Formula, Space group, Case, Method, Remark, γ_surf [J m-2]
Sc2BiTe(10-12) surface, P-6m2, -, r2SCAN+rVV10, -, 0.96
Ca2AlSbO6(11-2) surface, P2_1/c, -, r2SCAN meta-GGA, -, 1.60
ScMnCo4Al2, P4/mmm, (113) surface, DFT (PBEsol), -, 2.52
LiSb3O8(111) surface, P2_1/c, -, r2SCAN meta-GGA, -, 1.37
MnFeCo2(100) surface, Fm-3m, -, r2SCAN meta-GGA, -, 2.60
Bi2CuI7(001) surface, P1, -, r2SCAN+rVV10, perhaps lowered by a distortion, 0.18
CsSnBi, Cmc21, (001) surface, r2SCAN meta-GGA, -, 0.15
RhPtAl2(221) surface, Fm-3m, -, DFT (PBEsol), -, 1.65
TaSi2(102) surface, I4/mmm, -, DFT (PBEsol), -, 2.30
Lu2ZrN3(001) surface, I4/mmm, -, r2SCAN meta-GGA, -, 1.36
PtAg2H2(010) surface, Cmcm, -, r2SCAN+D4, -, 0.22
hollandite-type KIr4O8(100) surface, I4/m, -, DFT (PBEsol), -, 1.05
OsBeGe(11-21) surface, P3_112, -, r2SCAN meta-GGA, -, 1.97
Heusler Cu2HfAl, Fm-3m, (111) surface, DFT (PBEsol), -, 2.11
half-Heusler ScNiBi(111) surface, -, NSP calculation, r2SCAN meta-GGA, may be polar, 1.53
Co3Ga3O8(110) surface, P4_332, -, r2SCAN meta-GGA, -, 1.75